| Compound | System | Functional | H–O distance (bond to the surface, before recoil) [Å] | Initial Bader charge of the H recoil atom [e] | Mean Bader charge on the bonded O neighbors before the kick [e] |
|---|---|---|---|---|---|
| hydroxylated β-Ga2O3(010), with 5.8 terminal OH and 5.8 bridging OH per nm² | recoil ejection of H from the surface, kick along the outward normal to the H atom, which has 1 H-O bond to the surface and is outermost, 1.37 nm² cell at 0 K | DFT (r2SCAN) | 0.96 | 0.64 | -1.32 |